{"formula": "N at the symmetric (10-11)[1-210] tilt GB in Ru (hcp)", "case": "interstitial, 1.52 solute atoms/nm²", "xc": "DFT (r2SCAN)", "d_min(N-Ru) [Å]": 1.91, "Bader charge on the nitrogen solute [e]": -1.06, "additional expansion perpendicular to the boundary plane vs. the clean boundary [Å]": 0.08}